gas-phase reaction Ru(tmm)(CO)2 + C6H5OH → RuH(OC6H5)(tmm)(CO)2, second reactant: a molecular model of a phenolic hydroxyl; surface modeled: an oxidised carbon mask, or a resist; tmm: trimethylenemethane by transition-state theory with Eckart tunneling on r2SCAN-D4//ωB97X-D3(BJ) (ωB97X-V for some structures) (remark: not checked against measurements; in ωB97M-V at 300 °C it's limited by the product's own Gibbs energy, so only an upper bound; a species has a lower, rearranged form; a lower saddle may exist; needs a change of spin, so may be far slower; a species is a high-lying triplet, not what would really form) -> log10 of the rate constant in cm³ molecule⁻¹ s⁻¹ (100 °C, singlet path, high-pressure limit) -28.1, log10 of the rate constant in cm³ molecule⁻¹ s⁻¹ (200 °C, singlet path, high-pressure limit) -25.1, log10 of the rate constant in cm³ molecule⁻¹ s⁻¹ (300 °C, singlet path, high-pressure limit) -23.0, log10 of the rate constant in cm³ molecule⁻¹ s⁻¹ (400 °C, singlet path, high-pressure limit) -21.6
gas-phase reaction e + RuO₂F → RuO₂ + F⁺ + 2e by ωB97M-V//ωB97X-D3(BJ) (remark: not checked against measurements) -> thermochemical threshold energy at 0 K 21.29 eV
β-Si₃N₄(0001) with a mixed termination of 6.0 NH₂ nm⁻² and 6.0 NH nm⁻², etch step (*N)2SiF2 + MeOH(g) → (*N)SiF2(OCH3) + *NH (MeOH breaking the Si-N back bond; once the site has reacted with 1 HF; the site also has a dative bond to *NH2), cell area 1.50 nm² by r2SCAN+rVV10 (remark: other bonds change too) -> length of the new Si-O bond in the product 1.63 Å, length of the new N-H bond in the product 1.02 Å
bare m-HfO₂(1̄11) surface, surface Hf atom (bonded to 6 O and H, and to C of the adsorbate; 1.5 Å below the adsorbate-free surface's top heavy atom) beside intact adsorbed Hf(NEtMe)4, at a coverage of 0.76/nm² by r2SCAN ΔSCF on r2SCAN+rVV10 geometries (remark: its lab check passed, but had no case like this; its calibration, in a metal, may not carry over; less sure for a transition metal in a compound) -> core-level Hf 4f7/2 binding energy (from the vacuum level of the adsorbate-free surface, calibrated to one measured line) 21.54 eV